compound  space group  functional  result
Zn2Al2S5  P21  DFT-r2SCAN  rms displacement along one axis at 298 K (Zn) 0.108 Å; rms displacement along one axis at 298 K (Al) 0.093 Å; rms displacement along one axis at 298 K (S) 0.096 Å
Mg3SeS2  Immm  DFT-r2SCAN  rms displacement along one axis at 298 K (Mg) 0.099 Å; rms displacement along one axis at 298 K (Se) 0.081 Å; rms displacement along one axis at 298 K (S) 0.083 Å
Bi4SnTe7  P-3m1  r2SCAN+rVV10  rms displacement along one axis at 298 K (Bi) 0.119 Å; rms displacement along one axis at 298 K (Sn) 0.120 Å; rms displacement along one axis at 298 K (Te) 0.106 Å
Ag2Al2SeS3  C2  DFT-r2SCAN  rms displacement along one axis at 298 K (Ag) 0.170 Å; rms displacement along one axis at 298 K (Al) 0.104 Å; rms displacement along one axis at 298 K (Se) 0.116 Å; rms displacement along one axis at 298 K (S) 0.114 Å